anatase TiO₂ [I4₁/amd], (N(O)–Al(Ti)) defect complex, charge-state-specific ground-state geometry / DD-r2SCAN (remark: the supercell may bias an open shell's anisotropy; not checked against measurements) / P_min (q = +1, EF at VBM), lowest principal value of the elastic dipole tensor Pij (P > 0 for expansion) 2.4 eV / intermediate principal double-force moment of the defect (elastic dipole, positive = expansive), charge +1, Fermi level at the top of the valence band 13.0 eV / largest principal value of the elastic dipole tensor in charge state +1 with the Fermi level at the VBM (positive for lattice expansion) 13.8 eV
CH₂C(ads) on Al₃Sc(111) with Al/Sc termination / rev-vdW-DF2 / adsorbate net charge from Bader charge analysis -1.49 e / ΔWF on adsorption, 1.16 nm² per adsorbate -0.19 eV / maximum harmonic vibrational wavenumber of the adsorbate 3031 cm⁻¹
2×1-reconstructed Si(001) with rebonded SB steps, otherwise H-terminated, reaction CH3* + H* → CH4(g) (recombinative desorption) at the two atoms of the upper terrace's last dimer (Si-CH3 and Ge-H), 4.73 nm² simulation cell / r2SCAN+rVV10 / transition-state interatomic distance of the C–H bond made in the reaction 1.41 Å / transition-state interatomic distance of the Si–C bond broken in the reaction 2.13 Å / transition-state interatomic distance of the Ge–H bond broken in the reaction 2.01 Å / lower bound on the TS imaginary frequency 1191 cm⁻¹
symmetric Σ17(410)[001] tilt boundary in face-centered cubic iridium / r²SCAN / nearest-neighbor Ir-Ir distance (shortest) 2.30 Å